SnPtAlLi (space group F-43m, no. 216) by MACE-MPA-0 (machine-learned potential) => polycrystalline longitudinal sound velocity 3.381 km s⁻¹, vt (polycrystal) 1.018 km s⁻¹, elastic Debye temperature θD 135.5 K
TiReSi (space group P-62m), +3% uniaxial strain along [0001] by PBE (remark: without LO-TO splitting) => maximum zone-center phonon frequency (no LO-TO splitting) 464 1/cm
karrooite (Ti₂MgO₅), -2% (100) biaxial strain by optB88-vdW (remark: doubtful) => average electron effective mass 1.76 m₀
hcp Cd by PBE => N(E) within ~0.2 eV of EF 0.263 states/eV per atom, average vF 12.84 10⁵ m/s